First-principles data

Q: What does HSE06 ΔSCF on r2SCAN+rVV10 geometries give for a Hf atom (in C12H15HfO; bonded to O and 10 C, and to O of the surface) of the adsorbed product of the step O-Hf(MeCp)2(OMe)* + H2O + H2O → O-Hf(MeCp)2(OH)* + MeOH + H2O (earlier: Hf(MeCp)2Me(OMe) binds at O-H and loses Me as CH4) on α-cristobalite SiO2(101) with 4.9 single silanols per nm² (coverage 0.61 per nm²) (remark: its lab check passed, but had no case like this; its calibration, in a metal, may not carry over; the product may have lower forms; less sure for a transition metal in a compound)?
A: The hafnium 4f7/2 ionisation energy referred to the adsorbate-free surface's vacuum level after calibration against a single measured line is 21.84 eV.